DFT results

r2SCAN predicts that the La-Zn-In compound La3Zn2In3 (space group Cmcm, no. 63) has a PDOS(EF) of lanthanum 5d orbitals per eV per atom of La of 0.76, a PDOS(EF) of lanthanum 4f orbitals per eV per atom of La of 0.055, a PDOS(EF) of zinc 3d orbitals per eV per atom of Zn of 0.008, a PDOS(EF) of indium 5s orbitals per eV per atom of In of 0.014 and a PDOS(EF) of indium 5p orbitals per eV per atom of In of 0.17. r2SCAN predicts that calcium copper silicide (CaCuSi3) (space group I4mm, no. 107) has a PDOS(EF) of calcium 3d orbitals per eV per atom of Ca of 0.10, a PDOS(EF) of copper 3d orbitals per eV per atom of Cu of 0.045 and a PDOS(EF) of silicon 3p orbitals per eV per atom of Si of 0.17. r²SCAN+rVV10 predicts that Na2HfSnTe4 (space group P2/m) has a PDOS(EF) of hafnium 5d orbitals per eV per atom of Hf of 0.16, a PDOS(EF) of tin 5s orbitals per eV per atom of Sn of 0.034, a PDOS(EF) of tin 5p orbitals per eV per atom of Sn of 0.002, a PDOS(EF) of tellurium 5s orbitals per eV per atom of Te of 0.001 and a PDOS(EF) of tellurium 5p orbitals per eV per atom of Te of 0.022. r2SCAN predicts that yttrium copper antimonide (Y4Cu3Sb8) (space group I-42m, no. 121) has a PDOS(EF) of yttrium 4d orbitals per eV per atom of Y of 0.23, a PDOS(EF) of copper 3d orbitals per eV per atom of Cu of 0.093, a PDOS(EF) of antimony 5s orbitals per eV per atom of Sb of 0.028 and a PDOS(EF) of antimony 5p orbitals per eV per atom of Sb of 0.32. r2SCAN gives the La-Ru-In compound La3RuIn (space group P21/m, no. 11) a PDOS(EF) of lanthanum 5d orbitals per eV per atom of La of 0.72, a PDOS(EF) of lanthanum 4f orbitals per eV per atom of La of 0.067, a PDOS(EF) of ruthenium 4d orbitals per eV per atom of Ru of 0.30, a PDOS(EF) of indium 5s orbitals per eV per atom of In of 0.020 and a PDOS(EF) of indium 5p orbitals per eV per atom of In of 0.39. r²SCAN+rVV10 gives platinum iridium telluride (Pt3IrTe8) (space group C2/m, no. 12) a PDOS(EF) of platinum 5d orbitals per eV per atom of Pt of 0.085, a PDOS(EF) of iridium 5d orbitals per eV per atom of Ir of 0.13, a PDOS(EF) of tellurium 5s orbitals per eV per atom of Te of 0.010 and a PDOS(EF) of tellurium 5p orbitals per eV per atom of Te of 0.20. r2SCAN predicts that the La-Au-Ga compound LaAu3Ga7 (space group R-3c, no. 167) has a PDOS(EF) of lanthanum 5d orbitals per eV per atom of La of 0.31, a PDOS(EF) of lanthanum 4f orbitals per eV per atom of La of 0.065, a PDOS(EF) of gold 5d orbitals per eV per atom of Au of 0.047, a PDOS(EF) of gallium 4s orbitals per eV per atom of Ga of 0.042 and a PDOS(EF) of gallium 4p orbitals per eV per atom of Ga of 0.17. r2SCAN predicts that the La-Pt-Cu compound LaPtCu4 (space group F-43m, no. 216) has a PDOS(EF) of lanthanum 5d orbitals per eV per atom of La of 1.33, a PDOS(EF) of lanthanum 4f orbitals per eV per atom of La of 0.086, a PDOS(EF) of platinum 5d orbitals per eV per atom of Pt of 0.18 and a PDOS(EF) of copper 3d orbitals per eV per atom of Cu of 0.16.